Computed values

trigonal francium lithium sulfide FrLi3S2 [#164] / DFT (r2SCAN) / conduction-band effective mass: 0.41 mₑ
tetragonal Hf2RuPdBi2 intermetallic [#122] / HLE16 (remark: doubtful: the gap is so narrow that the bands may be inverted) / conduction-band effective mass: 0.09 mₑ
orthorhombic scandium tantalum niobium oxide Sc2TaNbO8 [#30] / DFT-PBEsol / conduction-band effective mass: 1.64 mₑ
cubic cesium sodium iridium chloride Cs2NaIrCl6 [#225] / DFT-PBEsol / conduction-band effective mass: 0.63 mₑ
rhombohedral Al3Ga4PAs6 [#160] / r2SCAN-L / conduction-band effective mass: 0.09 mₑ
LuAgMo2O8 [P-3m1], at 15 GPa / DFT-PBEsol / conduction-band effective mass: 1.40 mₑ
tetragonal LaSbO4 [#88] / DFT-PBEsol / conduction-band effective mass: 0.45 mₑ
trigonal zirconium tin platinum sulfide ZrSnPtS6 [#156], +0.5% biaxial strain in the (0001) plane / rev-vdW-DF2 / conduction-band effective mass: 0.54 mₑ
ZrS3 [P21/m], -2.25% uniaxial strain along [001] / rev-vdW-DF2 (remark: doubtful: two programs disagree under rev-vdW-DF2) / conduction-band effective mass: 0.81 mₑ
tetragonal HfCs2Br5I [#107] / DFT-PBEsol (remark: doubtful) / conduction-band effective mass: 1.28 mₑ
rhombohedral CaBaAsBr [#166] / DFT (r2SCAN) / conduction-band effective mass: 0.69 mₑ
monoclinic C13H10N4Te5 [#5], -0.75% biaxial strain in the (010) plane / rVV10 (remark: doubtful) / conduction-band effective mass: 3.13 mₑ
hexagonal RuN3O3Cl [#186] / rVV10 (remark: doubtful) / conduction-band effective mass: 7.91 mₑ
orthorhombic CFN [#44] / rVV10 / conduction-band effective mass: 0.78 mₑ
tetragonal MgK2Cl2I2 [#139] / DFT-PBEsol / conduction-band effective mass: 0.39 mₑ
rhombohedral Sn5SSe3Te [#160] / DFT (r2SCAN) (remark: doubtful: the gap is so narrow that the bands may be inverted) / conduction-band effective mass: 0.13 mₑ
cubic scandium calcium tantalum oxide ScCa2TaO6 [#225] / DFT-PBEsol / conduction-band effective mass: 0.53 mₑ
cubic BeTiIrAl intermetallic [#216] / DFT (r2SCAN) / conduction-band effective mass: 2.52 mₑ
rhombohedral CdK4AsP [#160] / SCAN / conduction-band effective mass: 0.27 mₑ
trigonal magnesium zinc oxide MgZnO2 [#156], -1.5% uniaxial strain along [11-20] / LDA+U / conduction-band effective mass: 0.28 mₑ
trigonal lead magnesium sulfide PbMgS2 [#156] / GLLB-SC / conduction-band effective mass: 0.59 mₑ
orthorhombic YbCs2BrCl3 [#63] / DFT (r2SCAN) / conduction-band effective mass: 0.40 mₑ
rhombohedral Al3InAsSb3 [#160] / DFT-PBEsol / conduction-band effective mass: 0.05 mₑ
orthorhombic BiSBr [#62], on the lattice of BiSI / r2SCAN+D3(BJ) / conduction-band effective mass: 0.47 mₑ